Calculated properties

The point defect Fe(i) in elemental silicon-I (+1 charge state with 3 unpaired e⁻) was studied in DFT-HSE06 (remark: its small supercell probably lowers the symmetry; rough, as its electronic state depends on the k-points), where its distance from Fe to Si (the nearest Si) equals 2.38 Å, its stretching force constant between Fe and Si (the nearest Si) equals 4.4 eV/Å², its distance from Fe to Si (the 2nd to 3rd nearest Si) equals 2.43 Å, its stretching force constant between Fe and Si (the 2nd to 3rd nearest Si) equals 3.6 eV/Å², its distance from Fe to Si (the 4th nearest Si) equals 2.50 Å and its stretching force constant between Fe and Si (the 4th nearest Si) equals 3.6 eV/Å².